DFT results

Within optB86b-vdW, ScSeF (No. 63) is found to have a computed band gap of 1.36 eV.
the rubidium lithium bromide RbLiBr2 (No. 71) (+1.5% axial strain in the [100] direction) was studied in hybrid DFT (HSE06), where its computed band gap equals 5.39 eV.
Within DFT-PBEsol, the rubidium scandium telluride RbScTe2 (No. 166) (+1% strain along the [1-100] axis, no transverse cell relaxation) is found to have a computed band gap of 0.72 eV.
Within HISS+SOC, CuHg2GaSe4 (I-4) (+1.5% shear strain between [110] and [001]) is found to have a computed band gap of 0.84 eV.
Within HISS, PtN2 (Pa-3) is found to have a computed band gap of 3.38 eV.
LiBiW2O8 (I-4) was studied in DFT-PBEsol, where its computed band gap equals 2.91 eV.
Within hybrid DFT (HSE06), intermetallic LaSc3 (No. 187) is found to have a computed band gap of 0.00 eV.
Within DFT-PBEsol, Y2C electride (R-3m) (+4.5% shear strain between [11-20] and [1-100]) is found to have a computed band gap of 0.00 eV. In experiments on unstrained Y2C (R-3m), the band gap is 0 eV (metallic, no gap).
Within OFR2, the calcium platinum phosphide CaPtP (No. 187) is found to have a computed band gap of 0.00 eV.
Al3GaS2Te4 (No. 1) was studied in DFT (r2SCAN), where its computed band gap equals 2.25 eV.
intermetallic LaNi2Ga (No. 166) (at the lattice parameters of LaNi2Si) was studied in WC, where its computed band gap equals 0.00 eV.
Within hybrid DFT (HSE06), Pb2HgS3 (Cmcm) is found to have a computed band gap of 0.73 eV.